First-principles data

- ordered Ga0.5Al0.5N (P4/mmm, No. 123), ε_[001] = -3%, uniaxial: DFT-r2SCAN energy relative to the unstrained structure 8.513 meV atom⁻¹, tension-positive uniaxial stress -10.60 GPa
- layered alpha-AlLiO2, +1.6% isotropic strain within the (11-20) plane: MACE-MPA-0 (machine-learned potential) energy relative to the unstrained structure 4.561 meV atom⁻¹, mean in-plane normal stress in the tension-positive convention 5.319 GPa
- zincblende ZnO, biaxially strained by +2.25% in the (001) plane, cell otherwise fixed: rigid-ion Morse (force field) energy relative to the unstrained structure 10.80 meV atom⁻¹, mean in-plane normal stress in the tension-positive convention 6.236 GPa
- Mg3NF3 (Pm-3m, No. 221), +1.2% isotropic strain within the (111) plane: PET-OMAD-S (machine-learned potential) energy relative to the unstrained structure 2.386 meV atom⁻¹, mean in-plane normal stress in the tension-positive convention 2.935 GPa
- AlB2N2P (P3m1), +0.75% biaxial strain in the (0001) plane: DFT-PBEsol energy relative to the unstrained structure 1.462 meV atom⁻¹, mean in-plane normal stress in the tension-positive convention 3.412 GPa
- ZnSr2N2 (I4/mmm, No. 139), +1.5% isotropic strain within the (001) plane: PET-MAD-S 1.6 (machine-learned potential) energy relative to the unstrained structure 3.606 meV atom⁻¹, mean in-plane normal stress in the tension-positive convention 1.969 GPa
- cubic diamond (C), ε_[001] = +0.8%, uniaxial: DFT-PBEsol energy relative to the unstrained structure 0.711 meV atom⁻¹, tension-positive uniaxial stress 8.286 GPa
- fluorite-type CoSi2, ε_[001] = +1.5%, uniaxial: GFN1-xTB (tight binding) energy relative to the unstrained structure 0.896 meV atom⁻¹, tension-positive uniaxial stress 1.325 GPa